Ba3Ga2Ge2 (Immm), Zn on the Ga site (ZnGa), 1 in 10; HSE06; mean density of states in a window of roughly ±0.4 eV centred on EF 0.300 states/eV per atom